1. amorphous InGaZnO_x (In/Ga/Zn molar ratio 2/1/3), O atom (bonded to 1 In and 4 Zn; to 4 Zn without the defect; 3.24 Å from the defect) at interstitial H (charge +1; as a hydroxyl; nearest metals Zn at 2.4 Å, Zn at 2.5 Å, In at 2.5 Å, Ga at 2.7 Å and In at 2.7 Å): HSE06 on r²SCAN geometries (remark: such values missed their lab check; a learned potential made the glass; includes a lasting rearrangement of the glass; the sign means little, as η is near 1) nuclear quadrupole coupling constant C_Q of ¹⁷O 2.79 MHz
2. wurtzite GaN (P63mc), Tc on Ga's site, charge +2, spin 1, about C3v symmetry, nucleus: Ga with 4 N at 1.92 to 2.04 Å, 3.21 Å from the atom with the most spin, mean of 3 alike: DD-PBE0 on HSE06 geometries (remark: the isotropic part lacks core polarization) ⁶⁹Ga isotropic hyperfine coupling 33.9 MHz, ⁶⁹Ga anisotropic hyperfine parameter b (A∥ = a + 2b) 3.48 MHz
3. elementary step cyclo[CH(SiH3)CHCHCHCH]* → (Cp)* + SiH3* on Ni/Si-terminated (010) NiSi in the b < a < c axis convention: rev-vdW-DF2 (remark: this method missed its lab check) activation energy from the adsorbed reactant 1.34 eV, transition-state level on the energy profile, with the gas-phase reactant as zero -1.34 eV
4. CoSi2 growth by thermal ALD from cobalt acetylacetonate, Co(acac)3, followed by SiH2I2 on a CoSi2(110) surface terminated by both Co and Si, doses: 10 Pa for 2 s then 100 Pa for 10 s, with 5 s purges, acac: acetylacetonate: a mean-field microkinetic model on r²SCAN+rVV10//rev-vdW-DF2 (worse than guessing on published processes) (remark: this model missed its lab check; the model has no sink for the precursor's carbon, so any that stays limits growth; no growth of CoSi2, with solid C favoured; that may be false, as this functional puts deposition too far uphill) net Co loading per cycle at T = 100 °C 0.00 atoms/nm², net Si loading per cycle at T = 100 °C 0.0098 atoms/nm², net Co loading per cycle at T = 200 °C 0.00 atoms/nm², net Si loading per cycle at T = 200 °C 0.00 atoms/nm², net Co loading per cycle at T = 300 °C 0.00 atoms/nm², net Si loading per cycle at T = 300 °C 0.00 atoms/nm²
5. exchange reaction NbF5(g) + Ga(CH3)3(g) → Nb(CH3)F4(g) + Ga(CH3)2F(g): collision-limit rate theory on PW6B95-D3(BJ)//ωB97X-D3(BJ) (remark: not checked against measurements; no saddle was found, and the real rate may be far lower) common logarithm of an upper bound on the second-order rate coefficient in cm³ molecule⁻¹ s⁻¹ at 100 °C in the infinite-pressure limit -11.8, common logarithm of an upper bound on the second-order rate coefficient in cm³ molecule⁻¹ s⁻¹ at 200 °C in the infinite-pressure limit -11.1, common logarithm of an upper bound on the second-order rate coefficient in cm³ molecule⁻¹ s⁻¹ at 300 °C in the infinite-pressure limit -10.6, common logarithm of an upper bound on the second-order rate coefficient in cm³ molecule⁻¹ s⁻¹ at 400 °C in the infinite-pressure limit -10.3
6. intergranular diffusion of phosphorus along the Σ5(210)[001] symmetrical tilt boundary of bcc molybdenum: GGA-PBEsol (remark: the same calculation in r2SCAN missed its lab check; may depend on the cell's width) relative stability of the P interstitial/interstitialcy (energy above the lowest-energy P state there) 1.20 eV
7. a free-standing (111) film of 6 cation layers cut from monoclinic (P21/c) HfO2, bare, doped with 1 Al for Hf and 1 interstitial H per 49 Å² cell, dopants in the second cation layer: PBEsol on r²SCAN+rVV10 geometries (remark: the same calculation in r2SCAN+rVV10 missed its lab check) solute segregation energy E_segr from the film's mid-thickness (negative for favourable segregation) -0.157 eV per Al
8. bare monoclinic ZrO2(-111), C atom (in C4H9S; bonded to 2 H and 2 C; 2.5 Å above the adsorbate-free surface's top heavy atom) of reacted BuSH (split into C4H9S (on Zr) and H (on O)), coverage 0.75 per nm²: HSE06 ΔSCF on r²SCAN+rVV10 geometries (remark: its lab check passed, but had no case like this; other products may be lower) C 1s core-level binding energy (CLBE, from the surface's pre-adsorption vacuum level, aligned to one measured peak) 289.87 eV
9. α-alumina (No. 167), nearest-neighbor Y(Al)–La(Al) pair, charge -1, spin 1/2, about C1 symmetry, nucleus: O with 3 Al at 1.78 to 1.97 Å and 1 La at 2.18 Å, 3.19 Å from the atom with the most spin: r²SCAN on HSE06 geometries (remark: in a test radical the isotropic part was over 25% off the all-electron value) isotropic ¹⁷O HFCC -61.0 MHz, anisotropic part b of the ¹⁷O hyperfine interaction (A∥ = a_iso + 2b) -6.96 MHz
10. tungsten mononitride (No. 221), B bound to the W vacancy, B coordinated by 3 N, vacancy formation energy included, B from B2H6 releasing H2, removed W referenced to elemental W: RPBE on rescaled r²SCAN geometries (remark: not checked against measurements) dissolution energy neglecting zero-point vibrations 2.88 eV, E_sol incl. r2SCAN ZPE 2.60 eV
11. nitrogen on the oxygen site near the interface of a-Al2O3 on a-InGa3Zn2O8, d = 0.2 Å from interface 1 into a-InGa3Zn2O8, first shell 1 Al / 1 Ga / 1 Zn: HSE (remark: one site in one model) integrated spin density in charge state 0 1 μB, shortest bond distance from the N atom, to a neighbouring Ga, charge state 0 1.893 Å, Q(N) from IAO analysis, charge state 0 -0.86 e, largest atomic Hirshfeld spin population, on N, charge state 0 0.77 μB
12. rock-salt magnesium oxide, Au(Mg) defect, net magnetization 1 μB (q = 0), 0 μB (q = -1): DD-r²SCAN (remark: such barriers missed their lab check, and real ones can be far lower) Eb,n (classical, CC diagram, q = 0 before capture) 1.02 eV, Marcus barrier height for electron trapping at the defect with charge 0 1.16 eV, Marcus activation energy for hole capture by the defect in charge state -1 1.56 eV